Calculated properties

We ran SevenNet-l3i5 (machine-learned potential) on B11 CuTi (-1.5% isotropic strain within the (110) plane) and found that its wavenumber of the lowest-lying optical phonon at the Brillouin zone centre (negative if imaginary) is 147.2 1/cm.